DFT results

Q: What does HSE06 hybrid DFT give for the point defect Li_Mg (4-fold site) in hexagonal ordered Mg₂.₅Zn₀.₅Ga (P6₃/mmc) (1 out of 30)?
A: The electronic density of states near the Fermi level (within about 0.4 eV) is 0.237 states/eV per atom.